[DFT-r2SCAN] KNaCuSi4O10 (P-1): density = 2.90 g cm⁻³, energy above the convex hull of competing phases = 1 meV atom⁻¹, cohesive energy E_c = 5.72 eV per atom; vs lab value: density = 2.85 g/cm³ (litidionite, calculated from X-ray cell)
[r2SCAN+rVV10] Ge4Te5 (P-3m1): density = 6.29 g cm⁻³, energy above the convex hull of competing phases = 27 meV atom⁻¹, cohesive energy E_c = 3.21 eV per atom, DOS at the Fermi level = 0.58 per eV per atom
[DFT-r2SCAN] Mo2Pd (I4/mmm), NM calculation: density = 10.74 g cm⁻³, cohesive energy E_c = 4.99 eV per atom, DOS at the Fermi level = 0.876 per eV per atom
[DFT-r2SCAN] Sm2HfN3 (Immm): density = 9.27 g cm⁻³, energy above the convex hull of competing phases = 265 meV atom⁻¹, DOS at the Fermi level = 0.09 per eV per atom
[DFT-r2SCAN] UPt5Cd2 (P4/mmm): density = 17.05 g cm⁻³, energy above the convex hull of competing phases = 15 meV atom⁻¹, cohesive energy E_c = 5.13 eV per atom, DOS at the Fermi level = 0.31 per eV per atom
[DFT-r2SCAN] Nd11Ni4In9 (Cmmm): density = 7.68 g cm⁻³, energy above the convex hull of competing phases = -8 meV atom⁻¹, DOS at the Fermi level = 0.57 per eV per atom
[DFT-r2SCAN] Ca5Si3 (P6_3/mcm): density = 2.13 g cm⁻³, energy above the convex hull of competing phases = 124 meV atom⁻¹, cohesive energy E_c = 3.49 eV per atom, DOS at the Fermi level = 0.59 per eV per atom; vs lab value: Ca5Si3 (Cr5B3 type, I4/mcm): density = 2.22 g/cm³ (single crystal, X-ray density)
[DFT-r2SCAN] YAgF4 (Cm): density = 5.89 g cm⁻³, energy above the convex hull of competing phases = -5 meV atom⁻¹, cohesive energy E_c = 5.11 eV per atom
[DFT-r2SCAN] ZrTaBC (Cmcm): density = 9.99 g cm⁻³, energy above the convex hull of competing phases = 61 meV atom⁻¹, cohesive energy E_c = 7.75 eV per atom, DOS at the Fermi level = 0.18 per eV per atom
[r2SCAN+D4] hafnium disulfide (Fd-3m): density = 5.88 g cm⁻³, energy above the convex hull of competing phases = 9 meV atom⁻¹; vs lab value: HfS2 (hexagonal, P-3m1): density = 6 g/cm³
[DFT-r2SCAN] Co3CdN (Pm-3m): density = 9.02 g cm⁻³, cohesive energy E_c = 3.93 eV per atom, DOS at the Fermi level = 0.549 per eV per atom
[DFT-r2SCAN] SrNd2O4 (Pnma): density = 6.56 g cm⁻³, energy above the convex hull of competing phases = 26 meV atom⁻¹
[DFT-r2SCAN] Ca6ZrO8 (Fm-3m): density = 3.52 g cm⁻³, energy above the convex hull of competing phases = 16 meV atom⁻¹, cohesive energy E_c = 6.06 eV per atom
[DFT-r2SCAN] Sc2TiWN4 (Pmmn): density = 7.63 g cm⁻³, cohesive energy E_c = 6.71 eV per atom, DOS at the Fermi level = 0.002 per eV per atom
[r2SCAN+rVV10] Tl4TiS4 (P-1): density = 7.34 g cm⁻³, cohesive energy E_c = 3.78 eV per atom
[r2SCAN+rVV10] ZnInAsTe (Pmn2_1): density = 5.65 g cm⁻³, energy above the convex hull of competing phases = 8 meV atom⁻¹, cohesive energy E_c = 2.91 eV per atom